formula & space group & functional & result \\
\hline
Ti5PtZn2 & I4/mmm & r²SCAN & field gradient Vzz (Zn) -5.26 ×10²¹ V/m²; field gradient's asymmetry (Zn) 0.00; quadrupole coupling size (Zn) 15.5 MHz; highest NQR line (Zn) 4.66 MHz \\
ScAgAl & P63/mmc & r²SCAN & field gradient Vzz (Sc) -1.81 ×10²¹ V/m²; field gradient's asymmetry (Sc) 0.00; quadrupole coupling size (Sc) 9.65 MHz; highest NQR line (Sc) 2.07 MHz; field gradient Vzz (Ag) 9.05 ×10²¹ V/m²; field gradient's asymmetry (Ag) 0.00 \\
Th$_{2}$PON & P3m1 & r²SCAN & field gradient Vzz (N) -1.34 ×10²¹ V/m²; field gradient's asymmetry (N) 0.00; quadrupole coupling size (N) 0.661 MHz; highest NQR line (N) 0.495 MHz \\
SrSn$_{6}$Bi$_{2}$ & C2/m & r2SCAN+rVV10 & field gradient Vzz (Sr) 4.19 ×10²¹ V/m²; field gradient's asymmetry (Sr) 0.32; quadrupole coupling size (Sr) 30.9 MHz; highest NQR line (Sr) 5.11 MHz; field gradient Vzz (Bi) -31.3 ×10²¹ V/m²; field gradient's asymmetry (Bi) 0.72 \\
CaMg$_{7}$Al$_{5}$ & Imm2 & r²SCAN & field gradient Vzz (Ca) -0.75 ×10²¹ V/m²; field gradient's asymmetry (Ca) 0.43; quadrupole coupling size (Ca) 0.737 MHz; highest NQR line (Ca) 0.155 MHz \\
Na2TlPmI6 & R3 & r2SCAN+rVV10 & field gradient Vzz (Tl) 3.00 ×10²¹ V/m²; field gradient's asymmetry (Tl) 0.00 \\
KLaMgBr$_{6}$ & P$\bar{3}$1c & r2SCAN+rVV10 & field gradient Vzz (K) -0.038 ×10²¹ V/m²; field gradient's asymmetry (K) 0.00; quadrupole coupling size (K) 0.055 MHz; highest NQR line (K) 0.028 MHz; field gradient Vzz (La) 3.89 ×10²¹ V/m²; field gradient's asymmetry (La) 0.00 \\
V$_{2}$FeGe & Ama2 & r²SCAN & field gradient Vzz (Fe) -1.90 ×10²¹ V/m²; field gradient's asymmetry (Fe) 0.50; field gradient Vzz (Ge) -2.92 ×10²¹ V/m²; field gradient's asymmetry (Ge) 0.90; quadrupole coupling size (Ge) 13.8 MHz; highest NQR line (Ge) 2.15 MHz \\
Li$_{2}$MoBr$_{6}$ & R$\bar{3}$ & r2SCAN+U+rVV10 & field gradient Vzz (Li) -0.007 ×10²¹ V/m²; field gradient's asymmetry (Li) 0.00; quadrupole coupling size (Li) 0.0068 MHz; highest NQR line (Li) 0.0034 MHz; field gradient Vzz (Mo) 14.4 ×10²¹ V/m²; field gradient's asymmetry (Mo) 0.00 \\
C$_{6}$H$_{3}$ClN$_{3}$S$_{2}$Se$_{2}$ & P2$_{1}$2$_{1}$2$_{1}$ & r2SCAN+rVV10 & field gradient Vzz (Cl) 35.2 ×10²¹ V/m²; field gradient's asymmetry (Cl) 0.10; quadrupole coupling size (Cl) 69.6 MHz; highest NQR line (Cl) 34.8 MHz \\
Zr$_{8}$C$_{3}$N$_{2}$ & C2/m & r²SCAN & field gradient Vzz (N) -0.49 ×10²¹ V/m²; field gradient's asymmetry (N) 0.81; quadrupole coupling size (N) 0.241 MHz; highest NQR line (N) 0.230 MHz \\
RbAgPaSe3 & Cmcm & r2SCAN+rVV10 & field gradient Vzz (Rb) 1.48 ×10²¹ V/m²; field gradient's asymmetry (Rb) 0.12; quadrupole coupling size (Rb) 4.78 MHz; highest NQR line (Rb) 2.40 MHz; field gradient Vzz (Ag) -2.89 ×10²¹ V/m²; field gradient's asymmetry (Ag) 0.22 \\
Ni$_{2}$CoTeO$_{6}$ & R3 & r2SCAN+U & field gradient Vzz (Co) 9.27 ×10²¹ V/m²; field gradient's asymmetry (Co) 0.00; quadrupole coupling size (Co) 94.2 MHz; highest NQR line (Co) 20.2 MHz; field gradient Vzz (Te) 1.08 ×10²¹ V/m²; field gradient's asymmetry (Te) 0.00 \\
SrLaAgTe$_{3}$ & C2/m & r2SCAN+rVV10 & field gradient Vzz (Ag) 2.80 ×10²¹ V/m²; field gradient's asymmetry (Ag) 0.64; field gradient Vzz (Sr) -3.26 ×10²¹ V/m²; field gradient's asymmetry (Sr) 0.16; quadrupole coupling size (Sr) 24.1 MHz; highest NQR line (Sr) 4.00 MHz \\
C$_{14}$H$_{30}$CuN$_{8}$O$_{2}$S$_{2}$ & P$\bar{1}$ & r2SCAN+rVV10 & field gradient Vzz (Cu) -3.85 ×10²¹ V/m²; field gradient's asymmetry (Cu) 0.26; quadrupole coupling size (Cu) 20.5 MHz; highest NQR line (Cu) 10.4 MHz; field gradient Vzz (O) 15.8 ×10²¹ V/m²; field gradient's asymmetry (O) 0.98 \\
Y$_{3}$O$_{2}$(SeO$_{3}$)$_{2}$Cl & Pnma & r²SCAN & field gradient Vzz (Se) -36.0 ×10²¹ V/m²; field gradient's asymmetry (Se) 0.14; field gradient Vzz (Cl) -2.36 ×10²¹ V/m²; field gradient's asymmetry (Cl) 0.75; quadrupole coupling size (Cl) 4.67 MHz; highest NQR line (Cl) 2.55 MHz \\
SrZn(OH)4·H2O & P-1 & r²SCAN & field gradient Vzz (Sr) 2.87 ×10²¹ V/m²; field gradient's asymmetry (Sr) 0.61; quadrupole coupling size (Sr) 21.2 MHz; highest NQR line (Sr) 3.42 MHz; field gradient Vzz (Zn) -2.75 ×10²¹ V/m²; field gradient's asymmetry (Zn) 0.86 \\
K$_{2}$Co(HPO$_{3}$)$_{2}$·2H$_{2}$O & C2/m & r2SCAN+U & field gradient Vzz (K) -2.50 ×10²¹ V/m²; field gradient's asymmetry (K) 0.95; quadrupole coupling size (K) 3.65 MHz; highest NQR line (K) 2.08 MHz; field gradient Vzz (Co) 9.07 ×10²¹ V/m²; field gradient's asymmetry (Co) 0.86 \\
TiV$_{2}$Al$_{4}$ & I4/mmm & r²SCAN & field gradient Vzz (Ti) 1.12 ×10²¹ V/m²; field gradient's asymmetry (Ti) 0.00; quadrupole coupling size (Ti) 6.69 MHz; highest NQR line (Ti) 1.43 MHz; field gradient Vzz (V) -6.27 ×10²¹ V/m²; field gradient's asymmetry (V) 0.00 \\
RbH$_{2}$PO$_{2}$ & Pnma & r²SCAN & field gradient Vzz (Rb) 2.71 ×10²¹ V/m²; field gradient's asymmetry (Rb) 0.49; quadrupole coupling size (Rb) 8.74 MHz; highest NQR line (Rb) 4.54 MHz; field gradient Vzz (P) -1.94 ×10²¹ V/m²; field gradient's asymmetry (P) 0.23 \\
YBiTe & P4/nmm & r2SCAN+rVV10 & field gradient Vzz (Te) -6.32 ×10²¹ V/m²; field gradient's asymmetry (Te) 0.00 \\
C$_{15}$H$_{12}$BrClN$_{2}$O$_{3}$ & Cc & r2SCAN+rVV10 & field gradient Vzz (Br) 76.4 ×10²¹ V/m²; field gradient's asymmetry (Br) 0.09; quadrupole coupling size (Br) 570 MHz; highest NQR line (Br) 285 MHz; field gradient Vzz (Cl) 35.8 ×10²¹ V/m²; field gradient's asymmetry (Cl) 0.05 \\
Ca$_{2}$SeF$_{2}$ & I4/mmm & r²SCAN & field gradient Vzz (F) 1.36 ×10²¹ V/m²; field gradient's asymmetry (F) 0.00 \\
leonardsenite (MgAlF$_{5}$·2H$_{2}$O) & - & r²SCAN & field gradient Vzz (H) 3.84 ×10²¹ V/m²; field gradient's asymmetry (H) 0.15; quadrupole coupling size (H) 0.265 MHz; highest NQR line (H) 0.209 MHz \\
La$_{2}$Zr$_{2}$O$_{7}$ & C2/m & r²SCAN & field gradient Vzz (La) -11.4 ×10²¹ V/m²; field gradient's asymmetry (La) 0.69; quadrupole coupling size (La) 56.8 MHz; highest NQR line (La) 11.5 MHz; field gradient Vzz (Zr) -2.21 ×10²¹ V/m²; field gradient's asymmetry (Zr) 0.60 \\
MgAg$_{4}$Al$_{2}$ & R$\bar{3}$m & r²SCAN & field gradient Vzz (Mg) -0.74 ×10²¹ V/m²; field gradient's asymmetry (Mg) 0.00; quadrupole coupling size (Mg) 3.56 MHz; highest NQR line (Mg) 1.07 MHz; field gradient Vzz (Al) 1.17 ×10²¹ V/m²; field gradient's asymmetry (Al) 0.00 \\
Y$_{2}$Ni$_{15}$Ir$_{2}$ & R$\bar{3}$m & r²SCAN & field gradient Vzz (Y) -0.20 ×10²¹ V/m²; field gradient's asymmetry (Y) 0.00 \\
Cu$_{2}$FeAl & P4/mmm & r²SCAN & field gradient Vzz (Al) 1.57 ×10²¹ V/m²; field gradient's asymmetry (Al) 0.00; quadrupole coupling size (Al) 5.57 MHz; highest NQR line (Al) 1.67 MHz \\
Pt$_{2}$Cu$_{5}$Zn & Pbam & r²SCAN & field gradient Vzz (Zn) 5.28 ×10²¹ V/m²; field gradient's asymmetry (Zn) 0.01; quadrupole coupling size (Zn) 15.6 MHz; highest NQR line (Zn) 4.67 MHz \\
BaSr2Zn2 & P4/mbm & r²SCAN & field gradient Vzz (Ba) 4.44 ×10²¹ V/m²; field gradient's asymmetry (Ba) 0.00; quadrupole coupling size (Ba) 25.3 MHz; highest NQR line (Ba) 12.7 MHz; field gradient Vzz (Sr) 3.37 ×10²¹ V/m²; field gradient's asymmetry (Sr) 0.12 \\
Y$_{2}$AuGa & P4/mmm & r²SCAN & field gradient Vzz (Y) -0.43 ×10²¹ V/m²; field gradient's asymmetry (Y) 0.00; field gradient Vzz (Ga) -4.07 ×10²¹ V/m²; field gradient's asymmetry (Ga) 0.00; quadrupole coupling size (Ga) 16.8 MHz; highest NQR line (Ga) 8.41 MHz \\
LaNi$_{2}$Zn$_{9}$ & I4$_{1}$/amd & r²SCAN & field gradient Vzz (La) -1.08 ×10²¹ V/m²; field gradient's asymmetry (La) 0.00; quadrupole coupling size (La) 5.36 MHz; highest NQR line (La) 1.15 MHz; field gradient Vzz (Ni) 2.32 ×10²¹ V/m²; field gradient's asymmetry (Ni) 0.01 \\